Computed values

C34H28CaN2O8P2 in C2; r2SCAN+rVV10; average Bader volume per Ca atom 11.9 Å3; average Bader volume per C atom 11.1 Å3; average Bader volume per P atom 2.9 Å3; average Bader volume per O atom 16.4 Å3; average Bader volume per N atom 15.0 Å3; average Bader volume per H atom 6.9 Å3
CsPdS in C2/m; r2SCAN+rVV10; reflectance trough wavelength 480 nm; minimum reflectance of the dip 13 %
MnFe3(PO4)4 in Pc; r2SCAN+U; electron density-of-states effective mass 19 m_e; CB effective density of states at 300 K 2e+21 per cm³; ΔE to next CB (same spin) 0.52 eV; hole effective mass mp* 16 m_e; mh* (DOS) 10 m_e; effective density of states in the valence band at 300 K 8.4e+20 per cm³
YZrZn in Cmcm; r²SCAN; formation energy from the elements -0.21 eV per atom
Y6Rh5Ir in Cmmm; r²SCAN; average Bader charge of Y 1.63 e; average Bader charge of Rh -1.56 e; average Bader charge of Ir -1.98 e
ordered Na0.5Li0.5CaCl3 in R3; r2SCAN+rVV10; calculated energy band gap 6.44 eV
Ni3VTe4 in P-43m; r²SCAN; average Bader charge of Ni 0.03 e; average Bader charge of V 1.13 e; average Bader charge of Te -0.30 e
YSc2RhPd2Sn3 in Amm2; r²SCAN; D(EF) 0.35 per eV per atom